Computed values

According to r2SCAN+SOC, the (100) surface of La2Rh2Pd (space group Immm) (4.6 Å film) has a work function of 2.97 eV.